First-principles data

| Crystal | Symmetry | Case | Theory | Result | experiment |
|---|---|---|---|---|---|
| CaMgSe₂ | #166 | - | DFT-r2SCAN | energy of formation -1.87 eV per atom | - |
| Ni3Pd | P4/mmm | - | DFT-r2SCAN | volume 11.7 Å³ per atom | - |
| trirutile zinc tantalate | - | - | DFT-r2SCAN | electronic permittivity by r2SCAN 5.10 | - |
| Ca₅V₃O₁₃ | #176 | - | DFT-HSE06 | volume 14.0 Å³ per atom | - |
| IrGe₂ | #142 | (110) face | DFT-r2SCAN | surface energy 1.16 J/m² | - |
| aluminium oxide | #166 | - | DFT-HSE06 | calculated band gap 0.00 eV | Al2O3 (hR10, R-3c): band gap = 8.7 eV (ceramic, >99% purity) |
| Y₃NTe₃ | #14 | (111̄) face | r2SCAN+rVV10 | ionization potential 5.14 eV | - |
| Cs₂SiP₂ | #72 | (110) face | r2SCAN+rVV10 | surface energy 0.23 J/m² | - |